{"formula": "non-crystalline Ga-Zn oxide of metal composition Ga:Zn = 1:5", "case": "Zn atom (bonded to 4 O; 3.60 Å from the defect) at interstitial H (charge -1; as a hydroxyl; nearest metals Zn at 2.2 Å, Zn at 2.3 Å, Zn at 2.3 Å, Zn at 2.4 Å and Zn at 2.5 Å)", "xc": "DFT-r2SCAN", "remark": "not checked against measurements; a learned potential made the glass; it may ionize in a larger cell; metals trap two of the electrons, and in HSE06 such forms are almost never as stable as charge +1; without the cell's charged background, about 0.2 eV higher per unit of positive charge; with the core hole its sign may differ", "initial-state contribution to the Zn 1s binding energy shift from the average over Zn atoms in the defect-free film [eV]": 0.54, "Zn 1s binding energy shift in the initial-state approximation, relative to the same atom without the defect [eV]": 0.04}
{"formula": "amorphous InGaZnO4 (cooled at 3 K/ps)", "case": "Zn atom (bonded to 4 O; to 5 O without the defect; 3.83 Å from the defect) at an O vacancy holding two H (charge +2; as one H on metal and a hydroxyl; the missing O was bonded to 2 In and 2 Zn; nearest metals In at 2.1 Å, In at 2.1 Å, Zn at 2.2 Å, Zn at 2.5 Å and Ga at 3.4 Å)", "xc": "DFT-r2SCAN", "remark": "not checked against measurements; a learned potential made the glass; without the cell's charged background, about 0.2 eV higher per unit of positive charge; with the core hole its sign may differ", "initial-state contribution to the Zn 1s binding energy shift from the average over Zn atoms in the defect-free film [eV]": 0.34, "Zn 1s binding energy shift in the initial-state approximation, relative to the same atom without the defect [eV]": 0.49}
{"formula": "a-InGaZnO (In:Ga:Zn = 1:2:1)", "case": "Zn atom (bonded to 5 O; 2.76 Å from the defect) at interstitial H (charge -1; as a hydroxyl; nearest metals In at 2.5 Å, Zn at 2.6 Å, In at 2.7 Å, In at 2.7 Å and Zn at 2.8 Å)", "xc": "DFT-r2SCAN", "remark": "not checked against measurements; a learned potential made the glass; it may ionize in a larger cell; metals trap two of the electrons, and in HSE06 such forms are almost never as stable as charge +1; includes a lasting rearrangement of the glass; without the cell's charged background, about 0.2 eV higher per unit of positive charge; with the core hole its sign may differ", "initial-state contribution to the Zn 1s binding energy shift from the average over Zn atoms in the defect-free film [eV]": -0.24, "Zn 1s binding energy shift in the initial-state approximation, relative to the same atom without the defect [eV]": 0.48}
{"formula": "amorphous Ga-Zn oxide (Ga:Zn = 1:2)", "case": "Zn atom (bonded to 4 O; 3.78 Å from the defect) at interstitial H (charge -1; as a hydroxyl; nearest metals Ga at 2.4 Å, Ga at 2.5 Å, Zn at 2.8 Å, Ga at 2.8 Å and Zn at 3.3 Å)", "xc": "DFT-r2SCAN", "remark": "not checked against measurements; a learned potential made the glass; it may ionize in a larger cell; metals trap two of the electrons, and in HSE06 such forms are almost never as stable as charge +1; includes a lasting rearrangement of the glass; without the cell's charged background, about 0.2 eV higher per unit of positive charge; with the core hole its sign may differ", "initial-state contribution to the Zn 1s binding energy shift from the average over Zn atoms in the defect-free film [eV]": 0.07, "Zn 1s binding energy shift in the initial-state approximation, relative to the same atom without the defect [eV]": 0.15}